{"compound": "amorphous oxide with a metal composition of In:Ga:Zn = 2:1:3", "system": "O atom (bonded to 3 In and 1 Zn; 2.69 Å from the defect) at an O vacancy holding two H (charge +2; as one H on metal and a hydroxyl; the missing O was bonded to 4 In; nearest metals In at 2.2 Å, In at 2.2 Å, In at 2.5 Å, Zn at 3.0 Å and In at 3.1 Å)", "method": "HSE06 on r2SCAN geometries", "remark": "such values missed their lab check; a learned potential made the glass; includes a lasting rearrangement of the glass", "¹⁷O C_Q [MHz]": -1.91}
{"compound": "a-Ga-Zn-O (cation ratio Ga:Zn = 5:1)", "system": "O atom (bonded to 3 Ga; 3.66 Å from the defect) at interstitial H (charge -1; as a hydroxyl; nearest metals Ga at 2.3 Å, Ga at 2.6 Å, Ga at 2.7 Å, Zn at 3.0 Å and Ga at 3.2 Å)", "method": "HSE06 on r2SCAN geometries", "remark": "such values missed their lab check; a learned potential made the glass; metals trap two of the electrons; includes a lasting rearrangement of the glass", "¹⁷O C_Q [MHz]": 5.36}
{"compound": "amorphous oxide with a metal composition of In:Ga:Zn = 2:3:1", "system": "O atom (neighbours In at 2.08 Å (which has 5 O), In at 2.08 Å (6 O), Zn at 2.15 Å (5 O), In at 2.50 Å (5 O); 3.76 Å from the defect) at an O vacancy (charge 0; the missing O was bonded to 3 In and 1 Ga; nearest metals In at 1.7 Å, In at 2.3 Å, Ga at 2.5 Å, Ga at 2.8 Å and In at 2.8 Å)", "method": "HSE06 on r2SCAN geometries", "remark": "such values missed their lab check; a learned potential made the glass", "¹⁷O C_Q [MHz]": 3.68, "electric field gradient asymmetry parameter": 0.74}
{"compound": "a-In-Ga-O (cation ratio In:Ga = 3:1)", "system": "O atom (neighbours Ga at 1.87 Å (which has 4 O), Ga at 1.94 Å (3 O), In at 2.21 Å (6 O); 3.27 Å from the defect) at an O vacancy (charge 0; the missing O was bonded to 2 In and 2 Ga; nearest metals Ga at 1.5 Å, Ga at 1.7 Å, In at 2.5 Å, In at 2.7 Å and In at 3.6 Å)", "method": "r2SCAN", "remark": "such values missed their lab check; a learned potential made the glass", "¹⁷O C_Q [MHz]": 4.33, "electric field gradient asymmetry parameter": 0.71}
{"compound": "amorphous oxide with a metal composition of In:Ga:Zn = 1:2:1", "system": "O atom (bonded to 1 Ga and 3 Zn at 1.92 to 2.01 Å), defect-free, quenched sample 5", "method": "r2SCAN with semicore states", "remark": "such values missed their lab check; a learned potential made the glass", "¹⁷O C_Q [MHz]": 2.31}
{"compound": "amorphous In-Ga-Zn oxide (In:Ga:Zn = 2:1:2)", "system": "O atom (bonded to 2 In and 1 Ga; 3.07 Å from the defect) at an O vacancy with one H 3.5 Å away (charge -1; as H on metal; the missing O was bonded to 2 In and 1 Zn; the metals nearest to the vacant site are In at 1.6 Å, Zn at 1.7 Å, Zn at 1.8 Å, In at 3.6 Å and Zn at 4.0 Å)", "method": "HSE06 on r2SCAN geometries", "remark": "such values missed their lab check; a learned potential made the glass; metals trap two of the electrons, and in HSE06 such forms are almost never as stable as charge +1", "¹⁷O C_Q [MHz]": 3.81}
{"compound": "a-In-Ga-O (cation ratio In:Ga = 1:5)", "system": "O atom (bonded to 3 Ga; 2.52 Å from the defect) at an O vacancy with one H 3.0 Å away (charge -1; as H on metal; the missing O was bonded to 3 Ga; the metals nearest to the vacant site are Ga at 1.4 Å, Ga at 1.7 Å, Ga at 2.2 Å, Ga at 3.5 Å and Ga at 3.5 Å)", "method": "HSE06 on r2SCAN geometries", "remark": "such values missed their lab check; a learned potential made the glass; metals trap two of the electrons, and in HSE06 such forms are almost never as stable as charge +1; includes a lasting rearrangement of the glass", "¹⁷O C_Q [MHz]": 4.52}
{"compound": "amorphous form of Ga₂O₃", "system": "O atom (bonded to 3 Ga; 2.96 Å from the defect) at interstitial H (charge -1; as H on metal; nearest metals Ga at 1.5 Å, Ga at 2.5 Å, Ga at 2.8 Å, Ga at 3.2 Å and Ga at 3.4 Å)", "method": "HSE06 on r2SCAN geometries", "remark": "such values missed their lab check; a learned potential made the glass; usually not the lowest form at this charge", "¹⁷O C_Q [MHz]": 6.59}